First-principles data

Calculations on Zn3BeS4 (#215) with B1WC yield a computed widest gap in the density of states around EF of 3.859 eV and a computed HOMO-LUMO energy gap ΔEHL of 3.859 eV.
With HSE12, we obtain for Na substituting for K in CsKZnSn (Amm2) (1 in 8) a computed widest gap in the density of states around EF of 0.957 eV and a computed HOMO-LUMO energy gap ΔEHL of 0.957 eV.
Calculations on Ge5Si7 (#115) with GFN1-xTB (tight binding) yield a computed widest gap in the density of states around EF of 0.268 eV and a computed HOMO-LUMO energy gap ΔEHL of 0.268 eV.
Calculations on InSc6N7 (#148) with B3LYP yield a computed widest gap in the density of states around EF of 2.146 eV and a computed HOMO-LUMO energy gap ΔEHL of 2.146 eV.
Calculations on Na2LiTaS4 (P-42m) with DD-r2SCANH yield a computed widest gap in the density of states around EF of 6.061 eV and a computed HOMO-LUMO energy gap ΔEHL of 6.061 eV.
With HSE06, we obtain for a Ge atom occupying a Ga lattice site (Ge_Ga) in GaInBa2O5 (#46) (1 of 4 replaced) a computed widest gap in the density of states around EF of 2.505 eV and a computed HOMO-LUMO energy gap ΔEHL of 0.000 eV.
Calculations on a neutral vacancy on the F sublattice (v_F) (site 5 of 5) in VHf2NaF11 (#12) (30 atoms/cell) with WC yield a computed widest gap in the density of states around EF of 4.915 eV and a computed HOMO-LUMO energy gap ΔEHL of 1.014 eV.
Calculations on a neutral interstitial H atom (H_i) in Cr2CaSe4 (#10) (28 atoms/cell) with r2SCAN+rVV10 yield a computed widest gap in the density of states around EF of 0.830 eV and a computed HOMO-LUMO energy gap ΔEHL of 0.000 eV.